r2SCAN+rVV10 predicts that Ba2CaAs2 [Ibam] has a formation energy per atom of -1.36 eV atom⁻¹.

When Cr3C2 (Pnma) is measured, the formation enthalpy is -21.008 kcal/mol (298 K). DFT (r2SCAN) predicts that Cr3C2 [Pnma] has a formation energy per atom of 0.00 eV atom⁻¹.